Computed values

ThNiZn12 in Fm-3c, no. 226
functional: DFT (LDA)
theoretical density: 8.98 g/cm^3
E_compound − E_competing phases: -9 meV atom⁻¹
DOS at E_F: 0.20 per eV per atom

Pb3Cu8ZnO8 in P2, no. 3
functional: r2SCAN+U
theoretical density: 7.54 g/cm^3
E_compound − E_competing phases: 43 meV atom⁻¹

Sc3SeS2 in Fddd, no. 70
functional: DFT-r2SCAN
theoretical density: 4.14 g/cm^3
E_compound − E_competing phases: 39 meV atom⁻¹
E_coh: 5.43 eV/atom
DOS at E_F: 0.50 per eV per atom

NdCrOSe2 in C2/m, no. 12
functional: DFT-r2SCAN
theoretical density: 6.62 g/cm^3
E_compound − E_competing phases: -22 meV atom⁻¹

FeGeO3 in Pmma, no. 51
functional: r2SCAN+U
theoretical density: 4.85 g/cm^3
E_compound − E_competing phases: 86 meV atom⁻¹

Ge2O3Se in C2, no. 5
functional: r2SCAN+rVV10
theoretical density: 4.13 g/cm^3
E_compound − E_competing phases: 155 meV atom⁻¹
E_coh: 4.55 eV/atom

TaNbGeSi3 in P4mm, no. 99
functional: DFT-r2SCAN
theoretical density: 7.96 g/cm^3
E_compound − E_competing phases: 121 meV atom⁻¹
E_coh: 5.72 eV/atom
DOS at E_F: 0.27 per eV per atom

CaScAsF2 in P63mc, no. 186
functional: DFT-r2SCAN
theoretical density: 3.86 g/cm^3
E_compound − E_competing phases: 238 meV atom⁻¹
E_coh: 5.09 eV/atom

K2LiSbSe2S2 in Fmm2
functional: r2SCAN+rVV10
theoretical density: 3.43 g/cm^3
E_coh: 3.24 eV/atom

VW2Mo2 in C2/m, no. 12
functional: DFT-r2SCAN
theoretical density: 13.29 g/cm^3
E_compound − E_competing phases: 19 meV atom⁻¹
E_coh: 6.44 eV/atom
DOS at E_F: 0.43 per eV per atom

Na5Sb in Pmmn, no. 59
functional: DFT-r2SCAN
theoretical density: 2.01 g/cm^3
E_compound − E_competing phases: 101 meV atom⁻¹
E_coh: 1.60 eV/atom
DOS at E_F: 0.10 per eV per atom

SnBiPS in Pmn21, no. 31
functional: r2SCAN+rVV10
theoretical density: 6.24 g/cm^3
E_compound − E_competing phases: 72 meV atom⁻¹
E_coh: 3.35 eV/atom

Nb6V3O11 in P-3m1, no. 164
functional: r2SCAN+U
theoretical density: 6.42 g/cm^3
E_compound − E_competing phases: 16 meV atom⁻¹

Pb4PoTe3 in Pm-3m, no. 221
functional: r2SCAN+rVV10
theoretical density: 8.51 g/cm^3
E_compound − E_competing phases: 3 meV atom⁻¹
E_coh: 3.22 eV/atom

Cs2PdTe2 in Pbam, no. 55
functional: r2SCAN+rVV10
theoretical density: 4.84 g/cm^3
E_coh: 3.04 eV/atom

Mg2Zn3(Br3)2(OH)8 in P-1, no. 2
functional: r2SCAN+rVV10
theoretical density: 3.65 g/cm^3
E_compound − E_competing phases: 57 meV atom⁻¹
E_coh: 3.46 eV/atom